DFT results

DFT-HSE06 predicts that MgZnTeS (R3m, No. 160) has a computed band gap of 2.42 eV.
DFT-r2SCAN gives Y2Ni3Rh (R-3m) a volume of 15.7 Å³/atom.
DFT-r2SCAN predicts that Sr4BiNbV6O22 (P1, No. 1) has a formation energy of -2.79 eV/atom.
r²SCAN+rVV10 gives Ba3Lu2O6 (I4/mmm) a density of 7.29 g/cm³, an energy above competing phases of 20 meV/atom and a cohesive energy of 6.33 eV/atom.
DFT-r2SCAN predicts that Y16RhHf15O56 (R-3m, No. 166) has a formation energy of -3.73 eV/atom.
DFT-r2SCAN predicts that TaAs (tantalum arsenide) (I41md, No. 109) (remark: with most of the surface rearranged) has an elongation of the equilibrium shape of 1, a flatness of the equilibrium shape of 1.02, a mean surface energy of the equilibrium shape of 1.963 J/m², a formation energy of a 5 nm particle of -0.367 eV per atom and a sphericity of the equilibrium shape of 0.95.
DFT-r2SCAN predicts that Zn3Se2S (Cc, No. 9) has a magnetic moment of 0.00 μB/atom.
RPBE predicts that MgTi3N4(201) surface (Cmmm, No. 65) (remark: on (201), with the saddle 0.07 eV below the gas) has a barrier to splitting gaseous H2O in RPBE of 0.00 eV.